Simulation summary

r2SCAN gives La11Ni4Si6 in C2/m an energy of formation of -0.64 eV/atom.